We ran DFT-r2SCAN on trigonal Li2ThC3N6 [P3112] and found that its net spin moment is 0.00 μB per atom.

We ran DFT-r2SCAN on Ba3SrO4 [Pmmm] and found that its net spin moment is 0.00 μB per atom.

When orthorhombic Th2TlTe6 [Immm] is calculated with r2SCAN+rVV10, the net spin moment is 0.00 μB per atom.

When trigonal Be2MgN2 [P-3m1] is calculated with DFT-HSE06, the net spin moment is 0.00 μB per atom.